{"compound": "tetragonal lead titanate", "method": "DFT-r2SCAN", "remark": "doubtful: it includes the strain energy of another functional's geometry", "total energy with respect to the Pm-3m structure [meV/atom]": -20.34}